* baddeleyite (ZrO2), Cl–C defect pair (Cl_O–C_O), charge -2, spin 1/2, on the O site with 4 Zr at a mean 2.21 Å and the O site with 3 Zr at a mean 2.09 Å, about C1 symmetry, nucleus: Zr with 7 O at 2.06 to 2.28 Å, 3.11 Å from the atom with the most spin: PBEsol on HSE06 geometries (remark: not checked against measurements; the sign means little, as η is near 1) quadrupole interaction constant eQV_zz/h for zirconium-91 6.78 MHz
* ordered Hf0.5Zr0.5O2 (No. 7), Sc–F defect pair (Sc_Hf–F_O), polar orthorhombic phase, Hf and Zr in alternate (001) planes, charge -1, spin 1/2, on the O site with 2 Hf and 1 Zr at a mean 2.11 Å, about C1 symmetry, nucleus: Zr with 7 O at 2.06 to 2.26 Å, 3.52 Å from the atom with the most spin: DD-PBE0 on HSE06 geometries (remark: not checked against measurements) quadrupole interaction constant eQV_zz/h for zirconium-91 -21.6 MHz